DFT-LDA run on lanthanum phosphide [Fm-3m], lattice parameters set to AmP values (remark: without LO-TO splitting) finished: highest Γ-point phonon frequency = 254 cm-1
HSE06 hybrid DFT run on RhFe3Hf4 [P4/mmm] finished: density of states N(E) averaged over approximately EF ± 0.2 eV = 0.510 states/eV per atom, largest single-site spin moment (m_max) = 2.681 Bohr magnetons
BEEF-vdW run on AlNi4U [F-43m], biaxially strained by +2% in the (001) plane finished: cell volume per atom = 14.0 Å³/atom
MS-PBEl run on Ru3TaO8 [C2/m], at 5 GPa finished: cell volume per atom = 10.8 Å³/atom